Cd2ZnSeTe2 (P3m1), Sb substituting for Te (site 3 of 4), 1 in 16 by r2SCAN+D3(BJ)-ATM -> energy of substitution 1.5 eV
orthorhombic Sr2HfPt4Ge3 (C222, #21), Au_Pt center (site 1 of 3), 1 in 12 by DFT (r2SCAN) -> length of lattice vector a 6.148 Å, unit-cell edge length b 6.118 Å, average distance from the dopant site to its 4 nearest neighbors 2.586 Å, relative change in volume per atom 0.623 %
orthorhombic TiCoAl4 (Amm2, #38), neutral Al_Co center, 36-atom cell by hybrid DFT (HSE06) -> average DOS within approximately ±0.4 eV of the Fermi level 0.368 states/eV per atom
rhombohedral EuOF (R-3m, #166) by WC -> average DOS within approximately ±0.2 eV of the Fermi level 1.480 states/eV per atom, spin polarization P close to the Fermi level 100 %, maximum atom-resolved spin moment 6.088 μ_B
monoclinic ordered Cs0.5Rb0.5Na2As0.5P0.5 (C2, #5) by SevenNet-0 (machine-learned potential) (remark: doubtful: it relaxed to a cell whose proportions differ from the given one's by over 8%) -> B0 13 GPa
hcp Co (P63/mmc, #194), (0001) slab, 13.9 Å film by LDA (VWN) -> total magnetic moment per atom 1.6 μ_B/atom
Pt2CuZn (I4/mmm) by DFT (r2SCAN) -> average DOS within approximately ±0.4 eV of the Fermi level 0.385 states/eV per atom
trigonal ordered Cd0.5Hg0.5Se0.75Te0.25 (P3m1, #156), Sb_Se center (next to 1 Cd and 3 Hg), 1 in 12 by PET-OMat-S (machine-learned potential) -> energy of substitution 1.2 eV
monoclinic Mn2Pd3Ag5Au (Cm, #8) by WC -> average DOS within approximately ±0.4 eV of the Fermi level 0.389 states/eV per atom, spin polarization P close to the Fermi level -27.37 %, maximum atom-resolved spin moment 4.161 μ_B
trigonal Mg7In4Sn (P-3m1, #164), neutral Mg_In center (site 1 of 2), 48-atom cell by mBEEF -> average DOS within approximately ±0.4 eV of the Fermi level 0.332 states/eV per atom
monoclinic Hf2TiTe6 (C2/m, #12), atomically thin sheet, 1 layer by optB88-vdW -> average DOS within approximately ±0.2 eV of the Fermi level 0.333 states/eV per atom
tetragonal SrLaSi4 (I-4m2, #119) by MACE-MPA-0 (machine-learned potential) -> lowest optical phonon frequency at Γ (imaginary shown as negative) 102.1 cm^-1
tetragonal MgIn2Po4 (I-42m, #121) by PET-MAD-S 1.6 (machine-learned potential) -> C44 13.85 GPa, Poisson's ratio from the Hill-averaged bulk and shear moduli 0.293, longitudinal sound speed in the polycrystalline material 2.325 km/s, isotropic aggregate VS 1.258 km/s, ΘD (elastic) 123.9 K
cubic CrAg3Se4 (P-43m, #215) by DFT (r2SCAN) -> average DOS within approximately ±0.4 eV of the Fermi level 0.543 states/eV per atom, spin polarization P close to the Fermi level 35.12 %, maximum atom-resolved spin moment 2.135 μ_B
cubic ZrPtPdIn (F-43m, #216), neutral Zr_Pt center, 32-atom cell by DFT (PBEsol) -> average DOS within approximately ±0.4 eV of the Fermi level 0.635 states/eV per atom
orthorhombic Ta2WVS8 (Pmm2, #25), neutral Vac_Ta center (site 2 of 2), 24-atom cell, from the pure elements by DFT (PBEsol) (remark: doubtful: it includes the strain energy of another functional's geometry) -> E_form 5.5 eV